First-principles data

trigonal SnGe7Si4 in P3m1, neutral Ge antisite on the Si site (site 1 of 4), 36-atom host supercell | DFT (PBEsol) | average outward relaxation of the first-neighbor shell around the defect 0.042 Å | max. displacement of host atoms 0.043 Å
monoclinic MgCd2ZnS4 in Pm, neutral Cd antisite on the Zn site, 32-atom host supercell | r2SCAN meta-GGA | average outward relaxation of the first-neighbor shell around the defect 0.168 Å | max. displacement of host atoms 0.179 Å
triclinic Ge2Sb4SeTe7 in P1, neutral vacant Te site (site 5 of 7), 28-atom host supercell | r2SCAN+rVV10 | average outward relaxation of the first-neighbor shell around the defect -0.167 Å | max. displacement of host atoms 0.382 Å
orthorhombic Sn3GeO8 in Immm, neutral Ge antisite on the Sn site (site 2 of 2), 24-atom host supercell | r2SCAN meta-GGA | average outward relaxation of the first-neighbor shell around the defect -0.096 Å | max. displacement of host atoms 0.124 Å
tetragonal Ti2CuAl in P4/mmm, neutral Cu antisite on the Ti site (next to 8 Al and 4 Ti), 32-atom host supercell | DFT (PBEsol) | average outward relaxation of the first-neighbor shell around the defect -0.035 Å | max. displacement of host atoms 0.093 Å
monoclinic HfZr2TiO8 in Pm, neutral Ti antisite on the Zr site (4-fold site), 24-atom host supercell | DFT (PBE) | average outward relaxation of the first-neighbor shell around the defect -0.157 Å | max. displacement of host atoms 0.196 Å
rhombohedral In3GaAs2Sb2 in R3m, neutral vacant Ga site, 32-atom host supercell | DFT (PBE) | average outward relaxation of the first-neighbor shell around the defect -0.256 Å | max. displacement of host atoms 0.405 Å
ZrNbCN in R3m, neutral C vacancy, 28-atom cell | r2SCAN meta-GGA | average outward relaxation of the first-neighbor shell around the defect 0.113 Å | max. displacement of host atoms 0.131 Å